Calculated properties

r²SCAN+rVV10 with HSE06 band edges predicts that Fm-3m CsF(100) on P212121 BaGeO3(001) has a VBO (CsF relative to BaGeO$_{3}$) of -1.22 eV and a CBO (CsF relative to BaGeO$_{3}$) of 0.625 eV.
r²SCAN+rVV10 with HSE06 band edges predicts that R3m GeTe(11-20) on P21/c As2Se3(010) has a VBO (GeTe relative to As$_{2}$Se$_{3}$) of 1.13 eV and a CBO (GeTe relative to As$_{2}$Se$_{3}$) of -0.133 eV.